Calculated properties

| Compound | Symmetry | Case | Theory | Result |
|---|---|---|---|---|
| Sr$_4$Ba$_3$O$_7$ | No. 71 | (011) face, outermost layer a half layer of Ba, subsurface O, Ba, O and Sr | r2SCAN | E$_{surf}$ 0.6 J m⁻² |
| Sn$_2$TiO$_4$ | No. 135 | neutral O vacancy (VO), 8g (0.34, 0.84, 0.25), oxygen-rich growth | r2SCAN | defect formation energy (no ionic relaxation) 4.83 eV; ΔM$_{net}$ 0.0 μB |